Compound  Case  Method  Remark  Result
the aqueous oxidation of the Si-Ge bond of Si(OH)2F-GeH3 (a cluster model of SiGe) by HO2⁻  3 further explicit waters, etchant at 1 mol/L, multistep oxidation  PBE0-D3(BJ)/SMD//B3LYP-D4  this method missed its lab check  relative Gibbs energy of the pre-reactive complex (25 °C, separated reactants as zero) -25.4 kJ/mol; ΔG_IM relative to the sum of the isolated reactants (adduct intermediate, T = 25 °C) -22.0 kJ/mol; ΔG‡ of TS2 measured from the separated reactants at 25 °C (Ge–O formation with Si–Ge and O–O scission) -2.6 kJ/mol; Gibbs free energy change from the separated reactants to the product complex at 25 °C -467.3 kJ/mol
Si-N bond breaking by 2 HF (aqueous, Si3N4 cluster model Si(NHSiH3)F2-NHSiH3)  3 additional explicit water molecules, 1 M preassociated etchant, associative pathway  ωB97M-V/C-PCM//B3LYP-D4  this method missed its lab check  relative Gibbs energy of the pre-reactive complex (25 °C, separated reactants as zero) 40.0 kJ/mol; free energy of TS1 (Si–F formation with H transfer) relative to the isolated reactants at 25 °C 57.4 kJ/mol; Gibbs free energy of the first intermediate (adduct) relative to the separated reactants at 25 °C 32.4 kJ/mol; Gibbs free energy of the second intermediate (adduct) relative to the separated reactants at 25 °C 1.1 kJ/mol; G(INT3, adduct) − G(separated reactants) at 25 °C 22.0 kJ/mol; ΔG(separated reactants → adduct Int4) at 25 °C -28.8 kJ/mol